At the DFT (LDA) level, D022 TiAl3 (at 3 GPa) shows a density of states within about 0.2 eV of the Fermi level of 0.426 states/eV per atom and a mean Fermi velocity of 4.634 10⁵ m/s. According to DFT (LDA), hexagonal CaCuSb [P63/mmc] (remark: doubtful) has a density of states within about 0.2 eV of the Fermi level of 0.060 states/eV per atom.